Calculated properties

Co(CO)3(NO)/m-HfO2(-111) (clean surface), molecular adsorption, coverage 0.76 nm⁻²; r2SCAN+rVV10 (remark: not checked against measurements); electronic adsorption energy ΔE_ads, exothermic negative: -1.47 eV
wurtzite GaN (space group P63mc), Ca on Ga's site, charge 0, spin 1/2, about Cs symmetry, nucleus: Ga with 4 N at 1.93 to 1.95 Å, 4.67 Å from the atom with the most spin, mean of 2 alike; HSE06 hybrid DFT (remark: the isotropic part lacks core polarization); ⁶⁹Ga isotropic hyperfine coupling: -6.09 MHz; axial hyperfine coupling constant b of ⁶⁹Ga (with A∥ = a + 2b): 3.02 MHz
the gas-phase dissociative ionization e⁻ + LaCp2(SiH3) → LaCp(SiH3) + Cp⁺ + 2 e⁻; ωB97M-V//ωB97X-D3(BJ) (remark: not checked against measurements); thermodynamic threshold energy at 0 K: 12.87 eV
SiH2Cl2 on Si-terminated Mo3Si(110) with 8.9 Cl atoms per nm² preadsorbed, lateral cell area: 1.35 nm²; rev-vdW-DF2 (remark: it may split as it lands); net Bader charge of the adsorbate: 0.01 e; Δφ on adsorption: -0.05 eV; upper end of the adsorbate's harmonic vibrational spectrum: 2216 cm-1
CH2CC adsorbed on HfN(100) exposing both Hf and N atoms; rev-vdW-DF2 (remark: this method missed its lab check); formation energy relative to CH4(g) and H2(g): 3.85 eV
α-cristobalite SiO2(101) with 4.9 single Si-OH groups per nm², reaction O-InCl2* + Sb(SiMe3)3 → O-InCl(Sb(SiMe3)2)* + SiMe3Cl (ligand swap with a co-reactant; following O-H* + InCl3 → O-InCl2* + HCl; the grafted In is bonded to one O and one OH of the surface), lateral cell area of 1.63 nm²; r2SCAN+rVV10 (remark: not checked against measurements); adsorption energy before reaction (negative if bound): -1.59 eV; reaction energy with both reactants and products at infinite separation: -1.30 eV; E_rxn with the gaseous product still adsorbed, relative to the separated reactants: -1.89 eV; E_des of the gaseous product: 0.59 eV
In-Zn-O in the amorphous phase (In:Zn at. ratio 1:3), In atom (with a share of the trapped electrons; neighbours O at 2.15, 2.18, 2.33 and 2.50 Å; H at 2.40 Å; nearest metal Zn at 2.94 Å; 1.75 Å from the defect) at an O vacancy holding one H (charge -1; as H on metal; the missing O was bonded to 1 In and 3 Zn; nearest metals In at 1.7 Å, Zn at 1.9 Å, Zn at 2.0 Å, Zn at 2.2 Å and Zn at 3.1 Å); LAK on r2SCAN geometries (remark: such values missed their lab check, which had only other elements; a learned potential made the glass; it may ionize in a larger cell; metals trap two of the electrons, and in HSE06 such forms are almost never as stable as charge +1); ¹¹⁵In nuclear quadrupole coupling constant (C_Q): -295 MHz; asymmetry parameter of the nuclear quadrupole interaction: 0.51
GaSb, substitutional Ag on the Ga site, μ_i = μ_i(pure element) for every species; HSE06 hybrid DFT (remark: an unsure finite-size correction; not checked against measurements); defect formation energy at mid-gap: 1.48 eV; equilibrium charge state for a mid-gap Fermi level: -2 e; formation energy at the VBM for charge state 0: 1.74 eV; formation energy at the VBM for charge state -1: 1.94 eV; formation energy at the VBM for charge state -2: 2.36 eV
beta-Ga2O3 (space group C2/m), Mg on Ga's site next to Zn on Ga's site, in its lowest form at each charge; DD-r2SCAN (remark: the spin is unsure; the supercell may bias an open shell's anisotropy; not checked against measurements); dE_f/dε for biaxial strain in the (001) plane, tension positive, q = 0: -185 meV/%; dE_f/dε (uniaxial stress ∥ [100], tensile ε > 0, q = 0): -83 meV/%
atomic N adsorbed on Ru(0001) precovered with 2.0 CH2CHCHCH2 per nm², 1.02 nm² cell; rev-vdW-DF2 (remark: this method missed its lab check on clean surfaces); formation energy relative to NH3(g) and H2(g): -0.35 eV; change in adsorbate binding energy from the clean surface (positive = weakened, negative = strengthened): 0.02 eV
sapphire (Al2O3), Zn–C complex (Zn_Al–C_Al), q = +2, S = 1, approximate C1 symmetry; r2SCAN on HSE06 geometries; net spin magnetization summed over all Al sites: -0.03 electrons; net spin magnetization summed over all C sites: 0.00 electrons; net spin magnetization summed over all O sites: 1.98 electrons; net spin magnetization summed over all Zn sites: 0.05 electrons
H/β-Si3N4(0001) (reconstructed, no other adsorbates, H coverage 12.0 nm⁻²), A = 1.50 nm² per surface cell; HSE06//r2SCAN+rVV10 (remark: a rebuilt layer, which a real surface needn't reach); vacuum level shift relative to the unmodified surface, referenced to the electrostatic potential deep in the slab: -1.44 eV
CH3O(a) → CH3(a) + O(a) on the Al-terminated (10-11) face of Ni2Al3; rev-vdW-DF2; C-O bond length in the transition state (breaking bond): 1.95 Å; abs(ν_imag) at the TS, rigid slab: 626 cm-1; net charge on the adsorbate at the saddle point (Bader partitioning): -1.42 e; ZPE correction to E_a,fwd: -0.13 eV
initially clean Au(111) after adsorption of 1.1 O atoms per nm², reaction 1/2 O2(g) → O(surface), A = 0.87 nm² per surface cell; RPBE//r2SCAN+rVV10 (remark: r2SCAN+rVV10 missed its lab check); average reaction energy from zero to this coverage: 0.40 eV
OsAl (space group Pm-3m), free-standing [111] nanowire (d = 0.96 nm), modeled as a periodic Al14Os14 cell of 28 atoms; RPBE on rescaled r2SCAN geometries (remark: not checked against measurements); excess energy with respect to bulk at 0 K: 0.853 eV atom⁻¹; excess energy normalized by the nominal surface area at 0 K: 2.38 J/m2
clean (10-10) surface of wurtzite ZnO, C atom (in C2H5S; bonded to 3 H and C) of reacted EtSH (split into C2H5S (on Zn) and H (on O)), at a coverage of 0.75/nm²; r2SCAN ΔSCF on r2SCAN+rVV10 geometries (remark: its lab check passed, but had no case like this; other products may be lower); C 1s binding energy (referenced to the vacuum level of the adsorbate-free surface, calibrated to one measured line): 289.85 eV
Mg+Sn co-substituted rocksalt GaN (cation-site fractions: 4.17% Mg, 4.17% Sn), zero pressure, one Ga44Mg2Sn2N48 SQS; r2SCAN+rVV10; volume per cation: 18.95 Å³
amorphous multicomponent oxide with In, Ga and Zn cations in a mole ratio of 1:3:6, Zn atom (bonded to 4 O at 1.91 to 2.01 Å), non-defective cell, melt-quench realization 6; HSE06 on r2SCAN geometries (remark: such values missed their lab check; a learned potential made the glass); ⁶⁷Zn quadrupole coupling constant (C_Q): 14.1 MHz
gaseous GaMe2(OSiMe3), name: dimethyl(trimethylsiloxo)gallium; binary-encounter-Bethe (BEB) theory on G0W0 levels//ωB97X-D3(BJ) (remark: not checked against measurements); total electron-impact ionization cross section Q_ion(70 eV): 24.2 Å²; total electron-impact ionization cross section Q_ion(100 eV): 23.6 Å²; total electron-impact ionization cross section Q_ion(200 eV): 18.8 Å²; total electron-impact ionization cross section Q_ion(500 eV): 11.2 Å²; total electron-impact ionization cross section Q_ion(1000 eV): 6.88 Å²
monoclinic ZrO2 (space group P21/c), Cl on O's site, on the O site with 3 Zr neighbours at a mean 2.09 Å, net spin 0 μB at charge +1 and 1 μB at charge 0; r2SCAN + one-dimensional multiphonon theory with HSE06 coupling (remark: from an extrapolated curve; near or past the s-wave limit, so it only shows fast capture; such values missed their lab check badly, and real capture can be far faster); electron trapping cross-section at 300 K, direct multiphonon mechanism, trap charge +1 before capture: 4.2e-14 cm²
rhombohedral LaAlO3, H–Mg complex (H_i–Mg_Al), q = 0, point group C1; PBEsol at r2SCAN's lattice (remark: may depend on the cell's size and k-points); hydrogen–oxygen bond distance in the defect center: 1.014 Å; d(H···O) from the defect H to the closest acceptor it faces: 1.635 Å; magnesium–hydrogen bond distance in the defect center: 1.892 Å
anatase TiO2(001) hydroxylated to 4.7 terminal OH groups/nm², C atom (in C8H19O3Ti; bonded to 3 H and C; one of 6 alike) of the adsorbed product of the step O-Ti(OtBu)3* + H2O → O-Ti(OH)(OtBu)2* + tBuOH (earlier: Ti(OtBu)4 binds at O-H and loses OtBu as tBuOH), at a coverage of 0.78/nm²; HSE06 ΔSCF on r2SCAN+rVV10 geometries (remark: not checked against measurements; the real surface's full reconstruction is left out; the product may have lower forms); core-level C 1s binding-energy shift (relative to C bonded to 3 H and C in gaseous Ti(OtBu)4): 0.08 eV
In-Zn-O in the amorphous phase (In:Zn at. ratio 1:5), O atom (bonded to 4 Zn; 2.92 Å from the defect) at an O vacancy holding one H (charge -1; as H on metal; the missing O was bonded to 1 In and 3 Zn; nearest metals Zn at 1.9 Å, Zn at 2.0 Å, Zn at 2.1 Å, In at 2.6 Å and Zn at 3.1 Å); r2SCAN meta-GGA (remark: such values missed their lab check; a learned potential made the glass; metals trap two of the electrons, and in HSE06 such forms are almost never as stable as charge +1); ¹⁷O QCC (C_Q): 0.59 MHz; asymmetry parameter of the nuclear quadrupole interaction: 0.39
O-site vacancy in amorphous quaternary In–Ga–Zn–O, In:Ga:Zn = 3:1:1, structure 7, 168 atoms per cell; DD-PBE0 (remark: a learned potential made the glass; not checked against measurements; the highest saddle's energy is only estimated; corrected for the glass's own relaxation); migration energy for long-range transport measured from the global-minimum site, charge state +2: 1.15 eV